Computed values

We ran DFT-r2SCAN on Al1 Rh5 in Cmmm and found that its average Bader volume per Rh atom is 15.4 Å³ and its average Bader volume per Al atom is 5.3 Å³.
We ran r2SCAN+rVV10 on DyPSeS3 in P-1 and found that its average Bader volume per Dy atom is 16.0 Å³, its average Bader volume per P atom is 11.0 Å³, its average Bader volume per Se atom is 32.1 Å³ and its average Bader volume per S atom is 29.2 Å³.
When C1 Ni1 Si1 Y1 in P4/nmm is calculated with DFT-r2SCAN, the average Bader volume per Y atom is 13.8 Å³, the average Bader volume per Ni atom is 14.0 Å³, the average Bader volume per Si atom is 11.6 Å³ and the average Bader volume per C atom is 18.1 Å³.
When Li8 Mn4 O11 in P1 is calculated with r2SCAN+U, the average Bader volume per Li atom is 2.9 Å³, the average Bader volume per Mn atom is 8.3 Å³ and the average Bader volume per O atom is 13.2 Å³.
When Sr2Sc3Bi4 in P21/c is calculated with r2SCAN+rVV10, the average Bader volume per Sr atom is 20.4 Å³, the average Bader volume per Sc atom is 14.0 Å³ and the average Bader volume per Bi atom is 44.4 Å³.
We ran r2SCAN+rVV10 on Sr3Pd4Bi2 in C2/m and found that its average Bader volume per Sr atom is 20.1 Å³, its average Bader volume per Pd atom is 25.5 Å³ and its average Bader volume per Bi atom is 33.7 Å³.
We ran DFT-r2SCAN on Fe2TaIn in Fm-3m and found that its average Bader volume per Fe atom is 13.7 Å³, its average Bader volume per Ta atom is 15.9 Å³ and its average Bader volume per In atom is 16.7 Å³.
When Cu2 La1 Sb2 in Cmcm is calculated with DFT-r2SCAN, the average Bader volume per La atom is 22.8 Å³, the average Bader volume per Cu atom is 14.1 Å³ and the average Bader volume per Sb atom is 30.5 Å³.
When Al4 Cu2 La1 Si1 in P4/nmm is calculated with DFT-r2SCAN, the average Bader volume per La atom is 21.4 Å³, the average Bader volume per Cu atom is 25.2 Å³, the average Bader volume per Al atom is 10.2 Å³ and the average Bader volume per Si atom is 27.2 Å³.
When Co1 Mo1 Ta2 in Fm-3m is calculated with DFT-r2SCAN, the average Bader volume per Ta atom is 15.0 Å³, the average Bader volume per Mo atom is 18.2 Å³ and the average Bader volume per Co atom is 14.2 Å³.
We ran DFT-r2SCAN on ScTaIr6 in P4/mmm and found that its average Bader volume per Sc atom is 8.7 Å³, its average Bader volume per Ta atom is 11.0 Å³ and its average Bader volume per Ir atom is 16.6 Å³.
We ran DFT-r2SCAN on MgIn5 in P4/mmm and found that its average Bader volume per Mg atom is 8.7 Å³ and its average Bader volume per In atom is 28.5 Å³.
When Fe1 Ga2 Ru4 Zn1 in P4/mmm is calculated with DFT-r2SCAN, the average Bader volume per Fe atom is 10.0 Å³, the average Bader volume per Ru atom is 16.0 Å³, the average Bader volume per Zn atom is 10.3 Å³ and the average Bader volume per Ga atom is 11.0 Å³.
We ran DFT-r2SCAN on B2 Co1 Mn1 in Pmn2_1 and found that its average Bader volume per Mn atom is 8.6 Å³, its average Bader volume per Co atom is 9.0 Å³ and its average Bader volume per B atom is 7.2 Å³.
When MnPdAu2 in P4/mmm is calculated with DFT-r2SCAN, the average Bader volume per Mn atom is 11.0 Å³, the average Bader volume per Pd atom is 16.2 Å³ and the average Bader volume per Au atom is 18.7 Å³.
When Be2 F7 Li2 Rb1 in P2_1/c is calculated with DFT-r2SCAN, the average Bader volume per Rb atom is 26.3 Å³, the average Bader volume per Li atom is 2.9 Å³, the average Bader volume per Be atom is 1.3 Å³ and the average Bader volume per F atom is 16.3 Å³.
When Ba2TaAs3 in Cmcm is calculated with r2SCAN+rVV10, the average Bader volume per Ba atom is 28.1 Å³, the average Bader volume per Ta atom is 17.2 Å³ and the average Bader volume per As atom is 32.0 Å³.
When As1 Mg1 Pd6 in P4/mmm is calculated with DFT-r2SCAN, the average Bader volume per Mg atom is 5.4 Å³, the average Bader volume per Pd atom is 16.7 Å³ and the average Bader volume per As atom is 15.0 Å³.
When bct Sn in I4/mmm is calculated with DFT-r2SCAN, the average Bader volume per Sn atom is 27.2 Å³.
When B1 Ir3 Mg1 in R-3m is calculated with DFT-r2SCAN, the average Bader volume per Mg atom is 5.6 Å³, the average Bader volume per Ir atom is 19.2 Å³ and the average Bader volume per B atom is 5.8 Å³.
When Au2 Bi1 Ga1 in Pmmn is calculated with DFT-r2SCAN, the average Bader volume per Au atom is 23.3 Å³, the average Bader volume per Ga atom is 15.0 Å³ and the average Bader volume per Bi atom is 27.4 Å³.
When Co2 Ni1 Rh1 in I-4m2 is calculated with DFT-r2SCAN, the average Bader volume per Co atom is 10.5 Å³, the average Bader volume per Ni atom is 10.8 Å³ and the average Bader volume per Rh atom is 14.9 Å³.
When Ba1 Mo1 O6 U1 in C2/c is calculated with r2SCAN+U, the average Bader volume per Ba atom is 26.2 Å³, the average Bader volume per U atom is 14.7 Å³, the average Bader volume per Mo atom is 11.1 Å³ and the average Bader volume per O atom is 16.6 Å³.
We ran DFT-r2SCAN on Mg1 Ni1 Si3 in Cmmm and found that its average Bader volume per Mg atom is 6.1 Å³, its average Bader volume per Ni atom is 16.5 Å³ and its average Bader volume per Si atom is 18.0 Å³.